Calculated properties

reaction cyclo[CCCHCHCH]* → CCHCHCHC* on Mo(110) precovered with 10.7 O per nm², 1.12 nm² of surface per periodic cell
functional: rev-vdW-DF2
remark: the layer has a lower arrangement that the search missed
abs(ν_imag) at the TS, rigid slab: 311 1/cm
net Bader charge on the adsorbate in the activated complex: -1.04 e